Computed values

We ran r2SCAN+rVV10 on the ligand transfer Cl* + H(Me2amd) → Me2amd* + HCl (Me2amd = N,N'-dimethylacetamidinate), which hands Me2amd to the added Co atom (originally bonded to 4 Cl) on CoCl2(10-14) with one added CoCl2 unit (1.49 nm² cell) (remark: not checked against measurements) and found that its adsorption energy of the reactant in the initial state, negative when bound is -2.30 eV, its ΔE$_r$ from isolated reactants to desorbed products is -0.50 eV, its reaction energy from the separated reactants to the adsorbed products, before desorption is -1.08 eV and its E$_{des}$ of the gaseous product is 0.58 eV.
When the reaction O-WCl4* + BH3 → O-WHCl3* + BH2Cl (ligand swap with a co-reactant; following O-H* + WCl5 → O-WCl4* + HCl; the grafted W is bonded to one O and one OH of the surface) on low-cristobalite SiO$_2$(101) with 4.9 single silanol groups per square nanometre (1.63 nm² cell) is calculated with rev-vdW-DF2//r2SCAN+rVV10 (remark: not checked against measurements), the ΔE$_{ads}$ before reaction (negative if bound) is -0.94 eV, the reaction energy after desorption of the gaseous product, relative to the separated reactants is 0.09 eV, the overall reaction energy at the best site found, separated reactants to separated products is 0.06 eV, the reaction energy from separated reactants to adsorbed products, before desorption is -0.65 eV and the product desorption energy is 0.74 eV.